An O atom (bonded to 1 In, 2 Ga and 1 Zn; 2.88 Å from the defect) at an O vacancy holding one H (charge +1; as H on metal; the missing O was bonded to 2 Ga and 1 Zn; nearest metals Zn at 2.0 Å, Ga at 2.5 Å, Ga at 3.3 Å, In at 3.6 Å and In at 3.7 Å) in underdense amorphous InGaZnO4 of density 4.75 g/cm³ was studied in HSE06 on r2SCAN geometries (remark: such values missed their lab check; a learned potential made the glass; includes a lasting rearrangement of the glass), where its quadrupole coupling C_Q of ¹⁷O equals 1.23 MHz.
Within LAK on r2SCAN geometries, an O atom (bonded to 3 Ga; 3.90 Å from the defect) at interstitial H (charge -1; as a hydroxyl; nearest metals Ga at 2.4 Å, Ga at 2.6 Å, Ga at 2.7 Å, Ga at 2.8 Å and Ga at 2.9 Å) in Ga2O3 (amorphous) (remark: such values missed their lab check; a learned potential made the glass; metals trap two of the electrons, and in HSE06 such forms are almost never as stable as charge +1; includes a lasting rearrangement of the glass) is found to have a quadrupole coupling C_Q of ¹⁷O of 4.72 MHz.